Calculated properties

amorphous In-Ga oxide (In:Ga = 3:1), O atom (bonded to 3 In; 2.38 Å from the defect) at interstitial H (charge -1; as H on metal; nearest metals In at 2.0 Å, In at 2.1 Å, In at 2.1 Å, In at 2.4 Å and In at 4.0 Å)
functional: r²SCAN
remark: such values missed their lab check; a learned potential made the glass; usually not the lowest form at this charge
¹⁷O quadrupolar coupling constant C_Q: 6.00 MHz
asymmetry η_Q of the quadrupole coupling tensor: 0.29

Nb2O5 glass, reaction Nb-O + H2 → Nb-H + H-O of one molecule with one Nb-O bond, for one representative 1.89 Å Nb–O bond, attacked Nb coordinated by 7 O, leaving O by 2 Nb, Nb–O–Nb angle 139°
functional: PBE0-D3(BJ) on r2SCAN+rVV10 geometries
remark: barely checked against measurements; a learned potential made the glass; other bonds change too; probably about 0.2 eV too low, to judge by coupled cluster on molecules; the search is unsure in glasses with a metal; reducing the cations instead may be far more favourable; the attacked bond doesn't fully break
transition-state energy relative to the gas-phase molecule and pristine glass: 1.61 eV
activation barrier ΔE‡ referenced to the molecule's most stable precursor state at the bond: 1.61 eV

amorphous phase of In-Ga-Zn-O with 3:1:1 cation stoichiometry, Zn atom (neighbours O at 1.94, 1.97, 2.05 and 2.49 Å; H at 1.73 Å; nearest metal Ga at 2.87 Å; 1.73 Å from the defect) at an O vacancy holding two H (charge 0; as two H on metals; the missing O was bonded to 2 In and 1 Ga; nearest metals In at 1.8 Å, Ga at 2.0 Å, In at 2.9 Å, Zn at 3.1 Å and In at 3.3 Å)
functional: LAK on r2SCAN geometries
remark: such values missed their lab check; a learned potential made the glass; includes a lasting rearrangement of the glass
zinc-67 quadrupolar coupling C_Q: 11.2 MHz
asymmetry η_Q of the quadrupole coupling tensor: 0.37

reaction Cu(P(CH3)3)(Cp)* → Cu(P(CH3)3)* + (Cp)* on Al-terminated θ-CuAl2(001) precovered with 2.7 CH3CH(CH2)CH3 per nm², surface cell area 1.83 nm²
functional: optB88-vdW//rev-vdW-DF2
remark: the same calculation in rev-vdW-DF2 missed its lab check on clean surfaces' barriers; the surface itself rearranges; a bond is so stretched that an adsorbate may be little more than its pieces; the layer rearranges into a higher form than its reference, and a lower one may exist; the saddle has no imaginary mode on a rigid slab; the search may have missed a lower arrangement of the layer
energy barrier for the surface reaction from the adsorbed initial state: 0.12 eV

the aqueous equilibrium [Mn(H3SiO4)(H2O)5]⁺ + H3SiO4⁻ ⇌ [Mn(H3SiO4)2(H2O)4] + H2O, ligand, in any protonation state: silicate
functional: ωB97M-V/C-PCM//B3LYP-D4 with no outer waters
remark: the same calculation in ωB97M-V/SMD missed its lab check
log10 of the association constant at 25 °C: 12.4

O_i near the Al2O3/GaAs(001) interface with Ga termination, 2.4 Å into the GaAs from interface 2, the lower cation-terminated (001) face of GaAs against Al2O3, bonded to 1 As + 1 Ga at charge 0, bonded to 4 Ga at charge -2
functional: HSE
remark: one site in one model; one charge is only metastable; its depth differs with its charge; this method missed its lab check; includes rebonding
ΔQ (0/-1): 22.6 amu^½ Å

MoP (space group P-6m2), isolated 0.65 nm thick (11-20) slab, 4-atomic-layer slab, ordered H adsorption on the top side at a coverage of 5.6 × 10¹⁴ atoms/cm², conduction along [1-100] at 300 K
functional: PBEsol on rescaled r2SCAN geometries
remark: not checked against measurements; functionals differ widely on its moments
width-normalized ballistic conductance: 3.33 G₀/nm
ballistic conductance per unit area: 0.401 ×10¹⁵ S/m²
bulk-normalized ballistic conductance per area: 0.647
bulk-normalized conductivity (CRTA, same τ as bulk): 0.223
majority-spin ballistic conductance fraction G_maj/(G_maj + G_min): 50 %
ballistic conductance normalized to the clean-film value in the same crystallographic direction: 1.03

monoclinic HfO2 (space group P21/c), oxygen vacancy adjacent to hafnium-site silicon (V_O–Si_Hf), 3-coordinate O site, mean O–Hf bond length 2.08 Å, spin-only moments 1 μB (charge +1) and 0 μB (charge 0), charge +1 in a higher-lying local minimum
functional: DD-r2SCAN
remark: one charge is never the lowest (negative U); the host also self-traps holes; such barriers missed their lab check, and real ones can be far lower
classical barrier to hole trapping by the defect in charge state 0, from configuration-coordinate curves: 1.24 eV
Marcus hole-capture barrier, q = 0: 0.94 eV